DFT results

PBEsol run on BaSrCaAg₃O₆ in Cm finished: formation energy = -1.52 eV per atom
WC run on Ti2MoCu in Fm-3m, (110) surface, 8.7 Å film finished: computed energy gap = 0.00 eV
BLYP run on Ca₂WO₅ in C2, (0 0 1) slab, 5.4 Å film (remark: doubtful: it includes the strain energy of another functional's geometry) finished: surface energy γ = 0.64 J m⁻²
r2SCAN+SOC run on ZrPdSi in P6̄2m, (101̄0) slab, 17.1 Å film finished: DOS within ~0.2 eV of EF = 0.491 states/eV per atom
r2SCAN run on ScMnFeB₂ in I4̄m2, Mn_Sc⁰ defect, 25-atom cell, from the pure elements finished: E_f = 1.63 eV
PET-OMAD-S (machine-learned potential) run on Au2SnSb in R-3m finished: formation energy = -0.05 eV per atom
HSE12s run on BaPtGa in P4/nmm, (100) surface, 4.6 Å film (remark: doubtful) finished: DOS within ~0.2 eV of EF = 0.605 states/eV per atom
SG4 run on Pd₅AgZn₄ in P4/mmm (remark: doubtful: it includes the strain energy of another functional's geometry) finished: formation energy = -0.48 eV per atom